First-principles data

Compound & Space group & Theory & Remark & Energy of mixing from Mg2CoAs2O8 and Cd2CoAs2O8 in the P-1 structure [meV/atom] \\
\hline
As2 Cd1 Co1 Mg1 O8 & P1 & GGA-PBEsol & doubtful: the cell and its end members may not have kept one structure & 1.516 \\